{"formula": "Y₂Fe₂C₃", "sg": "C2/m", "xc": "r2SCAN", "relative mass increase Δm/m0 for the first Al uptake step [%]": 3.3}